compound & symmetry & theory & volume [Å³ per atom] \\
\hline
Ni$_{3}$Al & Fm-3m & r²SCAN & 11.0 \\
Ni$_{2}$AsI & P-6m2 & PET-OMat-S (machine-learned potential) & 17.9 \\
Cr$_{2}$VTe$_{4}$ & C2/m & PET-OMat-S (machine-learned potential) & 24.4 \\
ordered GaSb$_{0.25}$As$_{0.75}$ & P-43m & WC & 24.4 \\